Hg2Al4SnSiAs8 (#5) was studied in r²SCAN+rVV10, where its density equals 5.40 g/cm³, its energy above competing phases equals 29 meV/atom and its cohesive energy equals 3.38 eV/atom.